{"compound": "Li8Ti18N27", "space_group": "P-31m", "system": "(0001) surface", "method": "DFT (r2SCAN)", "surface energy γ [J m⁻²]": 0.59}
{"compound": "Al2ZnCa2GeSi2", "space_group": "#156", "method": "DFT (r2SCAN)", "formation energy [eV atom⁻¹]": -0.44}
{"compound": "CuAcTeS", "space_group": "#14", "method": "r2SCAN+rVV10", "formation energy [eV atom⁻¹]": -1.52}
{"compound": "Ru2Ir2Si3As", "space_group": "P21/c", "method": "DFT (r2SCAN)", "net magnetization [μB per atom]": 0.00}